{"formula": "bare monoclinic ZrO2(-111) substrate", "case": "ordered monolayer of the alcohol C4H10O (R-OH → RO* + H*, R = butyl, H* on a surface anion), 1-molecule cell, 2.25 molecules/nm²", "xc": "rev-vdW-DF2", "remark": "this kind of calculation missed its lab check; such tilts were far too large", "chain tilt θt away from the perpendicular to the surface [°]": 79}